DFT results

According to GLLB-SC, Cs₂HfO₃ [Cmcm, #63] has a calculated excess of the least direct gap over the band gap in GLLB-SC of 0.01 eV.
At the the RPA on formation and cohesion (on PBEsol's orbitals) level, SiN [P3̄m1, #164] shows a formation energy by the RPA of -0.69 eV per atom and a cohesive energy by the RPA of 5.27 eV per atom.
At the r2SCAN level, Ti₆Ga₂B [P6̄2m, #189] shows a shear modulus of 98 GPa and a Young's modulus of 239 GPa.
At the r2SCAN level, EuSO4 [I41/a] shows a density of 5.40 g/cm³, an energy above competing phases of 27 meV/atom and a cohesive energy of 5.08 eV/atom. As measured, EuSO4 (BaSO4 type, Pnma) has a density of 5.409 g/cm³ (X-ray diffraction).
At the HSE06+D3 level, BiBO₃ [P6₃22, #182] shows a formation energy of -1.9 eV/atom.
According to r2SCAN, KScP2O6 [P-31c] has a density of 2.93 g/cm³ and a cohesive energy of 5.63 eV/atom.
According to r2SCAN, AcCuSn [I4₁md, #109] has a formation energy of -0.6 eV/atom.
At the r2SCAN+rVV10 level, Ba₂HfTiS₆ [Cm, #8] shows a formation energy of -2.0 eV/atom.